[LDA] TaVAu10 [Imm2] (remark: not the ground state; doubtful: it includes the strain energy of another functional's geometry): formation energy = -0.01 eV per atom
[rVV10] Nb3SeTe8 [C2/m]: formation energy = -0.18 eV per atom
[TPSS] CuGaAl [I4mm]: formation energy = -0.06 eV per atom
[PBEsol] Be2Cd2ZnTe5 [R3m]: formation energy = -0.30 eV per atom